With hybrid DFT (HSE06), we obtain for jacobsite (MnFe<sub>2</sub>O<sub>4</sub>) a maximum absolute local magnetic moment on Fe (atomic-sphere integration) of 4.04 Bohr magnetons, a maximum absolute local magnetic moment on Mn (atomic-sphere integration) of 3.96 Bohr magnetons and a maximum absolute local magnetic moment on O (atomic-sphere integration) of 0.26 Bohr magnetons. When it is measured, the ordered moment is 4.6 μB (spinel, powder, for Fe, 4.2 K, mean over octahedral B site, mostly Fe, some Mn, neutron diffraction) and the ordered moment is 4.6 μB (spinel, powder, for Mn, 4.2 K, mean over tetrahedral A site, about 81% Mn, rest Fe, neutron diffraction).